r2SCAN predicts that an O atom (neighbours Ga at 1.86 Å (which has 4 O), In at 2.08 Å (3 O), In at 2.10 Å (4 O); 3.23 Å from the defect) at an O vacancy holding one H (charge 0; as H on metal; the missing O was bonded to 3 In; nearest metals In at 2.1 Å, In at 2.1 Å, In at 3.1 Å, In at 3.7 Å and Ga at 3.7 Å) in amorphous oxide with a metal composition of In:Ga:Zn = 10:1:1 (remark: not checked against measurements; a learned potential made the glass; it may ionize in a larger cell; this form is never the stable one in HSE06) has a contact hyperfine parameter for O-17 of -73.4 MHz, a principal ¹⁷O hyperfine coupling constant of smallest magnitude of -66.7 MHz, an oxygen-17 principal hyperfine parameter A of intermediate magnitude of -67.0 MHz and a principal ¹⁷O HFCC (largest in magnitude) of -86.4 MHz.